Calculated properties

PBEsol run on IrAgCuAl9 (No. 99) finished: unit-cell edge length a = 3.931 angstrom, cell parameter along the c axis = 11.77 angstrom, mass density = 5.538 g cm⁻³, average nearest-neighbor distance = 2.734 angstrom, min. Ag–1NN distance = 2.780 angstrom, maximum first-shell Ag–neighbour separation r_max = 2.891 angstrom